crystal & symmetry & method & BR (300 K, PBEsol) [GPa] \\
\hline
SnAu3Ca3As2 & P-62m, #189 & PBEsol, Reuss's bound at 300 K & 69 \\
Mg2Zn2Mo5N9 & P-6m2 & PBEsol, Reuss's bound at 300 K & 261.9 \\